formula; symmetry; method; remark; energy of mixing ΔE_mix (reference states: Mg₂C and Cd₂C, both in space group Fm3̄m) [meV atom⁻¹]
C4 Cd3 Mg5; No. 215; DFT-PBEsol; doubtful: the cell and its end members may not have kept one structure; -44.35
C4 Cd5 Mg3; No. 215; MACE-MPA-0 (machine-learned potential); doubtful: the cell and its end members may not have kept one structure; -11.51